HCHO on an otherwise clean Cu(111) surface, undissociated, 1.14 molecules/nm²
functional: r²SCAN+rVV10
shortest bond from adsorbate O to surface Cu: 2.05 Å
shortest bond from adsorbate C to surface Cu: 2.04 Å
largest Δr(C–O) upon adsorption: 0.139 Å
largest Δr(C–H) upon adsorption: -0.018 Å